β-Sn, (100)-oriented surface, 8.9 Å film by LDA (remark: doubtful: it includes the strain energy of another functional's geometry) -> surface energy σ 0.63 J m⁻²; vs expt.: Sn (I41/amd): mean surface energy 0.685 J/m² (at the melting point)
Heusler NbNi$_{2}$Al, (110)-oriented surface, 8.4 Å film by PBEsol -> surface energy σ 2.18 J m⁻²
PbSnSeTe (No. 160), (11-20)-oriented surface, 8.8 Å film by PET-OMat-S (machine-learned potential) -> surface energy σ 0.19 J m⁻²
Pt2Mo-type VNi2 (Immm), (001) surface, 7.5 Å film by PET-OMat-S (machine-learned potential) -> surface energy σ 2.52 J m⁻²